When a 2D sheet of 2H-cadmium iodide (4 layers) is calculated with HSEsol, the ionisation energy is 6.97 eV.

When a 2D sheet of trigonal ZrAsBr (P3m1) (5 layers) is calculated with PBE+D3(BJ) (remark: doubtful), the ionisation energy is 5.97 eV.

When a (11-20)-oriented rhombohedral CrTiC2 surface (R-3m) (4.4 Å film) is calculated with RPBE (remark: doubtful), the density of states N(E) averaged over approximately E_F ± 0.2 eV is 0.546 states/eV per atom.

We ran DFT (PBE) on a Sb_Bi center in NiAs-type nickel bismuthide (P63/mmc) (25% Sb) and found that its density of states N(E) averaged over approximately E_F ± 0.4 eV is 0.651 states/eV per atom.

We ran DFT (r2SCAN) on a Ga_Sn center in β-tin nitride (1 in 12) (remark: doubtful) and found that its total magnetic moment per cell is 1 μB and its maximum local spin moment is 0.244 μB.

When a (100)-oriented monoclinic Ni7RuSi4 surface (C2/m) (10.1 Å film) is calculated with PET-OMat-S (machine-learned potential), the specific surface energy is 1.79 J/m^2.

We ran DFT (PBEsol) on a (10-10)-oriented hexagonal CoRh surface (P63/mmc) (9.1 Å film) and found that its density of states N(E) averaged over approximately E_F ± 0.2 eV is 1.394 states/eV per atom, its spin polarization near E_F is -18.50 % and its maximum local spin moment is 1.830 μB.

When a neutral Mo vacancy (next to 6 S) in MoSSe (P-6m2) (24-atom cell) is calculated with DFT (LDA), the total magnetic moment per cell is 0.000 μB and the maximum local spin moment is 0.000 μB.

We ran PET-MAD-S 1.6 (machine-learned potential) on the (11-20) surface of HfZrCN (P3m1) (8.0 Å film) and found that its specific surface energy is 2.99 J/m^2.

As measured, Ag (Fm-3m) has a work function of 4.74 eV. When the (11-20) surface of Ag (R-3m) (5.7 Å film) is calculated with DFT (LDA), the work function is 4.36 eV.

When a Pt_Co center in fluorite-type cobalt disilicide (1 in 8) is calculated with r2SCAN+rVV10, the density of states N(E) averaged over approximately E_F ± 0.4 eV is 0.276 states/eV per atom.

We ran DFT (PBEsol) on a Ga_Ti center in cubic titanium dioxide (Fd-3m) (1 in 8) (remark: doubtful: it includes the strain energy of another functional's geometry) and found that its ΔE_sub is 6.46 eV.